Simulation summary

Compound, Space group, Case, Method, Median mean free path (MFP) of heat-conducting phonons [nm], Median phonon group velocity (heat-carrying modes) [km/s], Median relaxation time of heat-carrying phonons [ps]
MnSnTeO6, P321, at 600 K, r2SCAN+U, 32, 3.0, 9.2
orthorhombic Al1 B1 Mg2 O5, Pbam, T = 300 K, DFT-r2SCAN, 32, 5.4, 5.2
orthorhombic Eu1 S3 Zr1, Pnma, T = 300 K, DFT-r2SCAN, 18, 2.4, 9.7
rhombohedral B2 Ca1 Ge1 O6, R-3, T = 600 K, DFT-r2SCAN, 19, 4.1, 3.9
double perovskite barium nickel tungstate, -, T = 300 K, r2SCAN+U, 27, 2.7, 11
Ge2ON2, Cmc21, at 600 K, DFT-r2SCAN, 88, 3.7, 22
tetragonal Cd1 Mg1 P4 Sn2, I-4, T = 300 K, r2SCAN+rVV10, 310, 2.3, 120
β-PbO2, P42/mnm, at 300 K, DFT-r2SCAN, 28, 2.6, 11
NiPSe3, C2/m, at 300 K, r2SCAN+rVV10, 73, 2.6, 22
triclinic Ag1 Ni2 O6 Te1, P1, T = 600 K, r2SCAN+U, 19, 2.9, 5.3
orthorhombic cadmium diphosphide (CdP2), Pna21, T = 600 K, DFT-r2SCAN, 150, 2.4, 55
Sr2ZnSi2O7, P-421m, at 600 K, DFT-r2SCAN, 14, 3.1, 4.7
orthorhombic Ca2 S3 Sr1, Immm, T = 600 K, DFT-r2SCAN, 17, 3.1, 5.9
rhombohedral As1 Cu1 Ge1 S1, R3m, T = 600 K, DFT-r2SCAN, 80, 2.6, 27
monoclinic As1 Ca1 P1, C2, T = 600 K, DFT-r2SCAN, 11, 2.8, 3.6
monoclinic Na2 O7 P2 Pd1, C2/c, T = 600 K, DFT-r2SCAN, 7.1, 2.3, 2.5